First-principles data

PtNiGeSi [Pmn21, #31], -0.8% [001] uniaxial strain by DFT-PBEsol -> near-Fermi-level density of states (DOS, window half-width ≈ 0.2 eV) 0.263 states/eV per atom, energy difference ΔE with respect to the unstrained lattice 0.474 meV/atom, σ (uniaxial, tension positive) -1.288 GPa
Hf2S2SeTe [P3m1, #156] by PBE+D3(BJ) -> near-Fermi-level density of states (DOS, window half-width ≈ 0.2 eV) 0.341 states/eV per atom
Co2AlSi2 [P-3m1, #164] by TPSS -> near-Fermi-level density of states (DOS, window half-width ≈ 0.2 eV) 0.288 states/eV per atom
AgZr2 [I4/mmm, #139] by DFT-PBEsol -> near-Fermi-level density of states (DOS, window half-width ≈ 0.2 eV) 0.655 states/eV per atom, average vF 4.100 10⁵ m/s
HfTaTi2Si4 [Pmm2, #25] by DFT-r2SCAN -> near-Fermi-level density of states (DOS, window half-width ≈ 0.2 eV) 0.527 states/eV per atom
Mg2PdIn [F-43m] by WC -> near-Fermi-level density of states (DOS, window half-width ≈ 0.2 eV) 0.246 states/eV per atom, average vF 11.18 10⁵ m/s
C54 TiSi2 [Fddd], at 7.5 GPa by DFT-PBEsol -> near-Fermi-level density of states (DOS, window half-width ≈ 0.2 eV) 0.354 states/eV per atom
Pt2Pd2GeSi3 [Pm, #6], -4.5% biaxial strain parallel to (001), zero out-of-plane strain by SCAN -> near-Fermi-level density of states (DOS, window half-width ≈ 0.2 eV) 0.238 states/eV per atom